First-principles data

| formula | space group | case | functional | result | experiment |
|---|---|---|---|---|---|
| TiTaMn3Co | P63mc | no spin | DFT-r2SCAN | volume 12.4 Å³ per atom | - |
| Sr2SeO5 | Pnma | NM calculation | DFT-r2SCAN | energy of formation -2.06 eV per atom | - |
| P2S5 | Fdd2 | - | r²SCAN+rVV10 | energy of formation -0.16 eV per atom | P4S10 (P-1): formation enthalpy -309.2 kJ/mol (298 K) |
| TiCrSn4 | F222 | (011)-oriented surface | DFT-r2SCAN | surface energy 0.69 J/m² | - |
| Na4CuHgO3 | P4/mmm | - | DFT-r2SCAN | shear modulus 17 GPa; Young's modulus 46 GPa | - |
| ZrTiO4 | C2/c | (010) surface | DFT-r2SCAN | surface energy 0.76 J/m² | - |
| Li2Ca3LaNi2N4 | P-4 | - | DFT-r2SCAN | energy of formation -0.80 eV per atom | - |
| NiCoMoS4 | C2 | - | r²SCAN+rVV10 | net moment 0.09 μB per atom | - |
| Nb2Mn3Sn | P6_3/mmc | - | DFT-PBEsol | density 8.95 g/cm³; energy above competing phases 113 meV/atom; states at Fermi level 1.01 per eV per atom | - |
| ScVMoO7 | P-1 | - | r²SCAN+rVV10 | energy of formation -2.72 eV per atom | - |
| Heusler Co2FeIn | Fm-3m | (331) surface | DFT-r2SCAN | work function 4.19 eV | - |
| Ba2ReO3N | I4mm | - | DFT-r2SCAN | volume 15.8 Å³ per atom | - |
| Sr3LaWN5 | P2_1/m | - | DFT-r2SCAN | energy of formation -1.01 eV per atom | - |
| BiCoMn2O6 | Pc | - | r²SCAN+U+rVV10 | theoretical least direct gap 1.15 eV | - |
| V2GaSn | I4/mmm | - | DFT-r2SCAN | volume 16.8 Å³ per atom | - |
| HfMoRu | P2_1/m | - | DFT-r2SCAN | energy of formation -0.53 eV per atom | - |
| Re3SiAs6 | I4/mmm | - | r²SCAN+rVV10 | density 10.45 g/cm³; energy above competing phases 49 meV/atom; cohesive energy 4.81 eV/atom | - |
| AlB3C3 | P2_1/c | - | DFT-r2SCAN | net moment 0.00 μB per atom | - |
| Co2Be | I4/mmm | (001)-oriented surface | DFT-r2SCAN | surface energy 2.12 J/m² | - |
| YSi2N3 | C2/m | - | DFT-r2SCAN | energy of formation -1.39 eV per atom | - |
| Y2Ag3Sb3 | R3c | - | r²SCAN+rVV10 | volume 25.3 Å³ per atom | - |
| Ti4NbAl | Pmma | - | DFT-r2SCAN | shear modulus 54.1 GPa; Young's modulus 142 GPa | - |
| HfAlC | P6_3/mmc | - | DFT-r2SCAN | volume 14.2 Å³ per atom | - |
| Sc3AlC2OF2 | P6_3mc | - | DFT-r2SCAN | energy of formation -2.32 eV per atom | - |